Formula & Case & Functional & Remark & Initial-state Zn 1s binding-energy shift (relative to its element's mean in the defect-free film) [eV] & Initial-state Zn 1s binding-energy shift (relative to the same atom without the defect) [eV] \\
\hline
a-InGaZnO$_{4}$ (low density, 5.24 g/cc) & Zn atom (bonded to 3 O and 1 H; to 4 O without the defect; 1.71 Å from the defect) at an O vacancy holding two H (charge 0; as two H on metals; the missing O was bonded to 2 Ga and 1 Zn; nearest metals Zn at 1.7 Å, Ga at 2.0 Å, Ga at 2.7 Å, Zn at 2.8 Å and Zn at 3.5 Å) & DFT (r2SCAN) & not checked against measurements; a learned potential made the glass; includes a lasting rearrangement of the glass; with the core hole its sign may differ & 0.31 & 0.14 \\
a-In–Ga–Zn–O with cation ratio In:Ga:Zn = 1:3:6 & Zn atom (bonded to 4 O; 3.45 Å from the defect) at an O vacancy holding one H (charge -1; as H on metal; the missing O was bonded to 1 Ga and 3 Zn; nearest metals Ga at 1.8 Å, Zn at 1.9 Å, Zn at 2.2 Å, Zn at 2.6 Å and Zn at 3.3 Å) & DFT (r2SCAN) & not checked against measurements; a learned potential made the glass; metals trap two of the electrons, and in HSE06 such forms are almost never as stable as charge +1; without the cell's charged background, about 0.2 eV higher per unit of positive charge; with the core hole its sign may differ & 0.02 & 0.10 \\